Simulation summary

* the gas-phase dissociative electron attachment e⁻ + Si(iPr)F2 → Si(iPr)F + F⁻: CCSD(T)//ωB97X-D3(BJ) (remark: not checked against measurements) thermochemical threshold E_th(0 K) 1.87 eV
* gas-phase dissociative ionization e⁻ + RuMe(CO) → RuMe + CO⁺ + 2 e⁻: CCSD(T)//ωB97X-D3(BJ) (remark: not checked against measurements; some of this molecule's thresholds have a large triples correction) thermochemical threshold E_th(0 K) 16.07 eV
* gas-phase dissociative electron attachment e⁻ + Ta(OEt) → Ta + OEt⁻: r2SCAN-D4//ωB97X-D3(BJ) (remark: not checked against measurements; includes a large, rough spin-orbit shift; an atom's spin-orbit lowering may be too small) thermochemical threshold E_th(0 K) 2.79 eV
* gas-phase dissociative ionization e⁻ + Si(OMe)2 → Si(OMe)⁺ + OCH3 + 2 e⁻: r2SCAN-D4//ωB97X-D3(BJ) (remark: not checked against measurements) thermochemical threshold E_th(0 K) 10.90 eV